Computed values

PBEsol gives LaAlO3 (Imma) a calculated band gap E_g of 3.73 eV. In the lab, LaAlO3 (perovskite) shows a band gap of 5.6 eV (d-state bandgap).

r2SCAN+SOC predicts that the point defect Cd(Ga) in tetragonal TaPt9Ga2 (P4/mmm) (1/8 substitution) (remark: doubtful: it includes the strain energy of another functional's geometry) has a substitutional energy of 0.69 eV.

MACE-MPA-0+D3(BJ) (machine-learned potential) predicts that Ag substituting for Zn in MgCd2ZnTe4 (Pm) (1 in 4) has a substitutional energy of 0.67 eV.

r2SCAN predicts that Cr substituting for V in V2GaC (P63/mmc) (1 in 16) has an a-axis length of 2.916 Å, a cell length c of 12.73 Å, an average distance from the dopant site to its 3 nearest neighbors of 1.980 Å and a relative change in mean atomic volume of -0.505 %.

r2SCAN+D4 predicts that the (11-20) surface of HgZnO2 (R-3m) (9.6 Å film) has a calculated band gap E_g of 1.40 eV.

r2SCAN predicts that a (110) film of Ru2Co2NiSi10 (~9 Å thick, indexed on the ordered crystal's axes) has a work function Φ of 4.93 eV.

r2SCAN gives hexagonal BaGa2O4 (barium gallate) (P6_322) (remark: doubtful) a harmonic average of the effective mass of holes over crystal directions of 0.991 mₑ.

HSE06 predicts that the point defect Si(P) in hexagonal lanthanum orthophosphate (1/6 substitution) has a calculated widest band gap in the vicinity of the Fermi level of 5.917 eV, a calculated occupied-unoccupied gap of 0.905 eV, a net magnetic moment of the simulation cell (spin only) of 1 μ_B and a maximum site-projected spin moment of 0.215 μ_B. Experiment gives undoped LaPO4 (P21/c) a band gap of 8.7 eV.